First-principles data

* Ga2Zn2Y (I4/mmm), under 1.5 GPa: AM05 mean atomic volume 17.3 Å³/atom